Task: estimate the SevenNet-l3i5+D3(BJ) (machine-learned potential) result for LiO<sub>2</sub>F in P4<sub>2</sub>/ncm (remark: without LO-TO splitting).
Answer: top zone-centre optical mode 701 cm-1

Task: estimate the GGA-PBEsol result for In4Pd6SnPb in C2/m.
Answer: volume per atom 17.8 Å^3/atom

Task: estimate the r²SCAN result for Zn₄TeSSe₂ in #8 (+2.4% uniaxial strain along [010]).
Answer: volume per atom 23.5 Å^3/atom

Q: What does MACE-MPA-0 (machine-learned potential) give for Sc5Ir4Pd in P4/mmm?
A: The polycrystalline shear modulus in the Voigt-Reuss-Hill approximation is 58.37 GPa, the E<sub>Hill</sub> is 154.8 GPa, the single-crystal elastic constant C11 is 215.2 GPa, the single-crystal elastic constant C12 is 115.8 GPa, the single-crystal elastic constant C13 is 123.1 GPa and the single-crystal elastic constant C33 is 183.8 GPa.

Task: estimate the r²SCAN result for Mg2GeSe4 in Fd-3m (+0.75% biaxial strain in the (001) plane).
Answer: volume per atom 23.2 Å^3/atom

Q: What does HSE06 give for cadmium polonide in F-43m?
A: The polycrystalline shear modulus in the Voigt-Reuss-Hill approximation is 11.98 GPa, the E<sub>Hill</sub> is 32.20 GPa, the single-crystal elastic constant C11 is 44.18 GPa, the single-crystal elastic constant C12 is 29.44 GPa, the single-crystal elastic constant C44 is 16.59 GPa and the polycrystalline Poisson's ratio ν (Hill average) is 0.344.

Q: What does MACE-MPA-0 (machine-learned potential) give for Sr2CdPBi in P21/m?
A: The volume per atom is 34.0 Å^3/atom.

Task: estimate the r²SCAN result for Sn<sub>2</sub>ScBa<sub>3</sub>O<sub>9</sub> in P-3m1.
Answer: density 6.462 g/cm3, average nearest-neighbor distance 2.236 Å, unit-cell edge length a 5.877 Å, lattice parameter c 7.202 Å and mean Sn-site bond distance (CN = 6) 2.066 Å

Task: estimate the GGA-PBEsol result for SnTl<sub>2</sub>F<sub>6</sub> in Fm-3m.
Answer: effective mass of electrons 0.62 m_e

Task: estimate the r²SCAN result for Hg<sub>3</sub>MgSTe<sub>3</sub> in Pmm2.
Answer: absorption edge at α = 10 μm⁻¹ 1.770 eV, R at 589 nm 35.21 %, real part of the complex refractive index at 589 nm 3.615, optical extinction coefficient at a wavelength of 589 nm 1.010, real part of the complex refractive index at 193 nm 1.795 and optical extinction coefficient at a wavelength of 193 nm 1.987

Q: What does r²SCAN give for SnCdGe<sub>2</sub>P<sub>3</sub>As in P1?
A: The electronic density of states near the Fermi level (within about 0.2 eV) is 0.095 states/eV per atom.

Task: estimate the rVV10 result for C<sub>6</sub>H<sub>6</sub>AlIO<sub>2</sub> in P-1 (remark: doubtful).
Answer: effective mass of electrons 3.17 m_e

Q: What does HSE06 give for Rh<sub>4</sub>CoCaP<sub>2</sub> in Immm (remark: doubtful: it includes the strain energy of another functional's geometry)?
A: The enthalpy of formation is -0.75 eV atom⁻¹.

Q: What does GGA-PBEsol give for Al<sub>2</sub>STe<sub>2</sub> in Imm2?
A: The transverse acoustic velocity v<sub>T</sub> in polycrystalline form is 2.054 km s⁻¹ and the θ<sub>D</sub> from the mean sound velocity is 221.7 K.

Q: What does LDA give for phosphorus(V) iodide in P4/nmm (pressure: 4 GPa) (remark: doubtful)?
A: The electronic density of states near the Fermi level (within about 0.4 eV) is 0.640 states/eV per atom.

Task: estimate the r²SCAN result for CaCu2Ga in R-3m (on the lattice of CaCu2Al).
Answer: electronic density of states near the Fermi level (within about 0.2 eV) 0.393 states/eV per atom, mean magnitude of the group velocity on the Fermi surface 7.634 10⁵ m/s, polycrystalline shear modulus in the Voigt-Reuss-Hill approximation 31.55 GPa, E<sub>Hill</sub> 80.30 GPa, single-crystal elastic constant C11 159.4 GPa and single-crystal elastic constant C12 52.43 GPa